{"compound": "diamond cubic Si", "space_group": "Fd-3m", "system": "Ga on Si's site next to interstitial Ni, net spin 1 μB at charge 0 and 0 μB at charge -1", "method": "r2SCAN", "offset ΔQ of the potential energy curve minima for charge states 0 and -1 [amu^½ Å]": 1.88, "largest atomic displacement between the 0 and -1 charge states [angstrom]": 0.22}
{"compound": "baddeleyite-type HfO2", "system": "N_O–V_O, O sites: CN = 4 to Hf, d_avg = 2.20 Å, and CN = 3 to Hf, d_avg = 2.08 Å, M = 0 μB (q = +1), 1 μB (q = 0)", "method": "HISS", "offset ΔQ of the potential energy curve minima for charge states +1 and 0 [amu^½ Å]": 3.47, "largest atomic displacement between the +1 and 0 charge states [angstrom]": 0.17}